Simulation summary

r2SCAN meta-GGA run on TiCuAuZn (space group F-43m), 197Au Mössbauer spectrum finished: quadrupole splitting (Au) = 0.00 mm/s
r2SCAN meta-GGA run on half-Heusler AuSnY, 197Au Mössbauer spectrum finished: quadrupole splitting (Au) = 0.00 mm/s
r2SCAN meta-GGA run on ScAgAuAl intermetallic (space group F4̄3m, #216), 197Au Mössbauer spectrum finished: quadrupole splitting (Au) = 0.00 mm/s
r2SCAN meta-GGA run on YScAgAu (space group F-43m), 197Au Mössbauer spectrum finished: quadrupole splitting (Au) = 0.00 mm/s